According to B3LYP-D4/C-PCM, the aqueous cleavage of the Si-Si bond of SiF-Si at a corner of a ten-atom cage cut from silicon and capped with H, as on a (111) face (a cluster model of silicon) by water (3 additional explicit water molecules, pure water, associative mechanism) (remark: this method missed its lab check; a lower path may exist) has a Gibbs energy rise at 25 °C (between the two points that set ωB97M-V's barrier) of 119.2 kJ/mol.

At the RPBE ΔSCF on r²SCAN+rVV10 geometries level, a C atom (in CH3; bonded to 3 H, and to 3 Mo of the surface) of the adsorbed product of the step AlMe3 → AlMe2* + Me* on bare (110)-oriented molybdenum surface (areal coverage of 0.89 per square nanometer) (remark: not checked against measurements; the product may have lower forms) shows a core-level C 1s binding-energy shift (relative to C bonded to 3 H and Al in gaseous AlMe3, after adding the adsorbate-free surface's work function) of -0.70 eV.

According to transition-state theory on HSE06-D3(BJ)//r²SCAN+rVV10, RuO4 adsorbed on a full inhibitor layer of benzenethiol (bound by PhSH + NH2* → C6H5S* + NH3; 3.4 per nm²) on amorphous Si3N4 film surface with NH2 and NH site densities of 4.3 and 4.3 nm⁻², respectively (supercell area 1.16 nm², p_gas = 10 Pa) (remark: not checked against measurements; one patch of a glass that a learned potential made; the slab has a lower form; with estimated vibrations) has a log10 of the equilibrium fractional coverage by the intact molecule, ignoring reactions (250 °C) of -8.7.

At the r²SCAN+rVV10 level, the etch step (*Ge)3GeF + HF(g) → (*Ge)2GeF2 + *GeH (HF breaking the Ge-Ge back bond) on F-terminated Ge(111) (one F per surface Ge atom) (1.25 nm² surface cell) (remark: this method missed its lab check on barriers) shows an activation barrier (from the adsorbed state) of 1.86 eV, a reverse barrier of 1.00 eV and an overall barrier (largest rise from any state to a later one) of 1.86 eV.